r²SCAN predicts that AgCuHgSnS₄ (I4̄, #82) (biaxial ε∥ = +0.5%, (100) plane) has an E_strain of 0.184 meV atom⁻¹ and a ⟨σ∥⟩ (tension positive) of 0.258 GPa. r2SCAN+SOC gives Ta₅Rh (P4/mmm, #123) (biaxial ε∥ = -1%, (001) plane) an electronic DOS in a window of about ±0.2 eV centered on the Fermi energy of 0.776 states/eV per atom, an E_strain of 3.349 meV atom⁻¹ and a ⟨σ∥⟩ (tension positive) of -3.066 GPa.